Simulation summary

amorphous oxide of Ga and Zn in the atomic ratio 1:5, Ga atom (with a share of the trapped electrons; neighbours O at 1.91, 1.97 and 1.97 Å; nearest metal Zn at 2.44 Å; 1.59 Å from the defect) at an O vacancy (charge 0; the missing O was bonded to 1 Ga and 3 Zn; nearest metals Ga at 1.6 Å, Zn at 1.7 Å, Zn at 2.6 Å, Zn at 2.8 Å and Ga at 3.2 Å) by LAK ΔSCF on r²SCAN geometries (remark: not checked against measurements; a learned potential made the glass) -> ΔBE(Ga 2p) relative to the Ga mean in the defect-free film -0.35 eV
amorphous In-Ga-Zn-O (In:Ga:Zn = 2:3:1), Ga atom (neighbours O at 1.80, 1.81, 1.82 and 1.91 Å; nearest metal Ga at 2.81 Å; 2.28 Å from the defect) at an O vacancy (charge +2; the missing O was bonded to 1 In and 2 Ga; nearest metals Ga at 2.3 Å, Ga at 2.4 Å, In at 2.6 Å, Zn at 2.8 Å and Ga at 3.1 Å) by r²SCAN ΔSCF (remark: not checked against measurements; a learned potential made the glass; includes a lasting rearrangement of the glass; without the cell's charged background, about 0.2 eV higher per unit of positive charge) -> ΔBE(Ga 2p) relative to the Ga mean in the defect-free film 0.00 eV
amorphous SiO2 on amorphous InGaZnO4 (model 2), Ga atom (bonded to 5 O at 1.85 to 2.13 Å; 2.7 Å from the defect's centre; 4.3 Å into the amorphous InGaZnO4 from the interface) at an O vacancy with added F (charge +1; 1.9 Å into the amorphous InGaZnO4 from the interface) in a stack by HSE06 ΔSCF (remark: atoms' shifts narrowly missed their lab check; one small model of the interface) -> Ga 2p CLS vs. mean BE inside defect-free a-InGaZnO4 0.78 eV
GaSb (gallium antimonide), Sb-on-Ga antisite defect (Sb_Ga), charge +2, atom: Ga with 4 Sb at 2.64 to 2.68 Å, 4.4 Å from the defect by HSE06 ΔSCF on r²SCAN geometries (remark: such values missed their lab check, which had only other elements; one k-point can split like atoms by about 0.3 eV) -> EB(Ga 2p) − EB(Ga 2p, perfect crystal) 0.43 eV
Al2O3 on InGa3Zn2O8 (both amorphous), Ga atom (bonded to 5 O at 1.85 to 2.29 Å; bonded to the added O; 1.4 Å into the amorphous InGa3Zn2O8 from the interface) at interstitial O (charge -2; 0.8 Å into the amorphous InGa3Zn2O8 from the interface) in a stack by r²SCAN ΔSCF on HSE06 geometries (remark: atoms' shifts narrowly missed their lab check; one small model of the interface; includes a wider rearrangement of the stack; atoms move off their sites) -> Ga 2p BE shift vs. the same atom without the defect -0.81 eV
amorphous Ga-Zn oxide (Ga:Zn = 5:1), Ga atom (with a share of the trapped electrons; neighbours O at 1.86, 1.94 and 1.94 Å; nearest metal Ga at 2.54 Å; 4.01 Å from the defect) at interstitial H (charge -1; as a hydroxyl; nearest metals Ga at 2.3 Å, Ga at 2.3 Å, Zn at 3.0 Å, Ga at 3.0 Å and Ga at 3.1 Å) by LAK ΔSCF on r²SCAN geometries (remark: not checked against measurements; a learned potential made the glass; the structure isn't a minimum in HSE06; metals trap two of the electrons; without the cell's charged background, about 0.2 eV higher per unit of positive charge) -> ΔBE(Ga 2p) relative to the Ga mean in the defect-free film -0.26 eV
alpha-Al2O3 in R-3c, Ga on Al's site next to Ge on Al's site, charge -1, atom: Ga with 6 O at 1.95 to 2.00 Å, part of the defect by PBEsol ΔSCF on r²SCAN geometries (remark: such values missed their lab check, which had only other elements) -> Ga 2p BE shift referenced to the gallium-on-aluminum defect with charge 0 -0.69 eV
amorphous oxide of In and Ga in the atomic ratio 1:2, Ga atom (neighbours O at 1.83, 1.88 and 1.91 Å; H at 1.52 Å; nearest metal Ga at 3.09 Å; 1.52 Å from the defect) at interstitial H (charge -1; as H on metal; nearest metals Ga at 1.5 Å, Ga at 2.8 Å, Ga at 3.0 Å, Ga at 3.3 Å and In at 3.4 Å) by r²SCAN ΔSCF (remark: not checked against measurements; a learned potential made the glass; usually not the lowest form at this charge; without the cell's charged background, about 0.2 eV higher per unit of positive charge) -> ΔBE(Ga 2p) relative to the Ga mean in the defect-free film -0.40 eV
amorphous In-Ga-Zn-O (In:Ga:Zn = 1:1:2), Ga atom (neighbours O at 1.81, 1.86, 1.87 and 1.88 Å; nearest metal Ga at 3.06 Å; 2.45 Å from the defect) at interstitial H (charge +1; as a hydroxyl; nearest metals Ga at 2.5 Å, Zn at 2.6 Å, Ga at 2.7 Å, In at 2.7 Å and In at 2.8 Å) by LAK ΔSCF on r²SCAN geometries (remark: not checked against measurements; a learned potential made the glass; includes a lasting rearrangement of the glass; without the cell's charged background, about 0.2 eV higher per unit of positive charge) -> ΔBE(Ga 2p) relative to the Ga mean in the defect-free film 0.48 eV
amorphous In-Ga-Zn-O (In:Ga:Zn = 3:1:2), Ga atom (with a share of the trapped electrons; neighbours O at 1.87, 1.88 and 1.91 Å; nearest metal In at 2.73 Å; 2.6 Å from the defect) at interstitial H (charge -1; as a hydroxyl; nearest metals Ga at 2.6 Å, In at 2.7 Å, In at 2.7 Å, Zn at 2.8 Å and Zn at 2.8 Å) by HSE06 ΔSCF on r²SCAN geometries (remark: not checked against measurements; a learned potential made the glass; metals trap two of the electrons, and in HSE06 such forms are almost never as stable as charge +1; includes a lasting rearrangement of the glass; without the cell's charged background, about 0.2 eV higher per unit of positive charge) -> ΔBE(Ga 2p) relative to the Ga mean in the defect-free film -0.22 eV
amorphous oxide of Ga and Zn in the atomic ratio 2:1, Ga atom (neighbours O at 1.82, 1.87 and 1.89 Å; H at 1.59 Å; nearest metal Zn at 2.95 Å; 1.59 Å from the defect) at an O vacancy holding one H (charge +1; as H on metal; the missing O was bonded to 2 Ga and 1 Zn; nearest metals Ga at 1.9 Å, Zn at 2.0 Å, Ga at 2.5 Å, Ga at 2.5 Å and Zn at 3.5 Å) by r²SCAN ΔSCF (remark: not checked against measurements; a learned potential made the glass; includes a lasting rearrangement of the glass; without the cell's charged background, about 0.2 eV higher per unit of positive charge) -> ΔBE(Ga 2p) relative to the Ga mean in the defect-free film 0.33 eV
Al2SiO5 on GaN(0001), Ga atom (bonded to 1 H at 1.83 Å and 4 N at 1.96 to 2.02 Å; bonded to the added H; 4.2 Å into the GaN from the interface at the N face (000-1) of GaN) at interstitial H (charge -1; 4.9 Å into the GaN from the interface at the N face (000-1) of GaN) in a stack by HSE06 ΔSCF (remark: atoms' shifts narrowly missed their lab check; one small model of the interface) -> Ga 2p XPS peak shift towards higher binding energy from the mean peak position inside defect-free GaN -0.64 eV
Al2O3 on In3GaZn2O8 (both amorphous), Ga atom (bonded to 4 O at 1.80 to 1.91 Å; 2.5 Å from the defect's centre; 0.5 Å into the amorphous In3GaZn2O8 from the interface) at an O vacancy with added F (charge +1; 1.8 Å into the amorphous Al2O3 from the interface) in a stack by HSE06 ΔSCF (remark: atoms' shifts narrowly missed their lab check; one small model of the interface; includes a wider rearrangement of the stack) -> Ga 2p BE shift vs. the same atom without the defect 0.34 eV
amorphous In-Ga-Zn-O (In:Ga:Zn = 3:2:1), Ga atom (neighbours O at 1.85, 1.87, 1.88 and 2.24 Å; H at 1.71 Å; nearest metal In at 3.02 Å; 1.71 Å from the defect) at an O vacancy holding two H (charge 0; as two H on metals; the missing O was bonded to 1 In and 2 Ga; nearest metals Ga at 2.1 Å, In at 2.1 Å, Ga at 2.4 Å, Ga at 3.2 Å and In at 3.7 Å) by r²SCAN ΔSCF (remark: not checked against measurements; a learned potential made the glass) -> ΔBE(Ga 2p) relative to the Ga mean in the defect-free film -0.02 eV
pseudomorphic Al0.25Ga0.75N/GaN(0001), Ga atom (bonded to 4 N at 1.88 to 2.34 Å; 2.0 Å from the defect's centre; 0.9 Å into the GaN from the interface at the N face (000-1) of GaN) at interstitial H (charge +1; 2.8 Å into the GaN from the interface at the N face (000-1) of GaN) in a stack by r²SCAN ΔSCF on HSE06 geometries (remark: atoms' shifts narrowly missed their lab check; one small model of the interface; the alloy is an ordered stand-in) -> Ga 2p BE shift vs. the same atom without the defect 1.08 eV
polar-oriented GaN with Si3N4 overlayers, Ga atom (bonded to 4 N at 1.94 to 1.97 Å; 3.6 Å from the defect's centre; 4.0 Å into the GaN from the interface at the N face (000-1) of GaN) at interstitial H (charge +1; 5.2 Å into the GaN from the interface at the N face (000-1) of GaN) in a stack by PBEsol ΔSCF on HSE06 geometries (remark: atoms' shifts narrowly missed their lab check; one small model of the interface) -> Ga 2p BE shift vs. the same atom without the defect 0.37 eV, initial-state Ga 2p binding energy shift relative to the same atom in the defect-free structure 0.36 eV, contribution of final-state screening to the gallium 2p XPS shift compared with the same atom without the defect 0.01 eV